Within r²SCAN+rVV10, a free-standing ZrO$_{2}$ slab (parent phase: polar orthorhombic Pca21, orientation: (100), cation layers: 6) (polar axis c, 1×2 cell, bare, 1 Ba for Zr and 1 O vacancy per 51 Å² cell, dopants in the middle layers) (remark: not checked against measurements) is found to have an average bond-vector distortion on doping, cation layer 1 from the surface, two-face average of 0.09 angstrom, an average bond-vector distortion on doping, cation layer 2 from the surface, two-face average of 0.17 angstrom and an average bond-vector distortion on doping, cation layer 3 from the surface, two-face average of 0.30 angstrom.